Simulation summary

HSE06 predicts that Bi1 Sc4 Te3 in I4/mmm has a density of states within about 0.4 eV of the Fermi level of 0.531 states/eV per atom.

r2SCAN predicts that the (11-20) surface of YSiO in R-3m (3.8 Å film) has a surface energy of 1.29 J/m².

r2SCAN predicts that the point defect V_Mg^× (next to 9 Mg and 3 Ni) in Mg5 Ni1 in P-62m (36-atom cell) has a mean outward shift of the defect site's first shell of neighbours of -0.031 Å and a largest shift of a host atom of 0.253 Å.

r2SCAN gives Cu1 Ir1 in C2/m an energy of formation of 0.15 eV per atom.

r2SCAN predicts that the (110) surface of Cr1 Mo2 W1 in F-43m (6.5 Å film) (remark: doubtful) has a largest spin moment on one atom of 3.050 μB.

PBEsol gives the point defect Sc_i^× in Au1 Ga3 Sc2 in P3m1 (36-atom cell, from the pure elements) a defect formation energy of 1.85 eV.

r2SCAN+rVV10 gives ordered Mg0.75Hg0.25Se in P-43m a calculated widest gap near the Fermi level of 1.800 eV and a calculated gap between filled and empty levels of 1.800 eV.

PBEsol predicts that the (10-10) surface of Ga4 Ge2 In3 in P-62m (6.3 Å film) has a surface energy of 0.54 J/m².